Calculated properties

- HgH [Fddd]: r2SCAN+rVV10 electric field gradient Vzz at Hg 13.5 ×10²¹ V/m², ηQ(Hg) 0.26, absolute value of eQV_zz/h at the mercury nucleus 126 MHz, position of the highest-frequency peak in the mercury NQR spectrum 63.8 MHz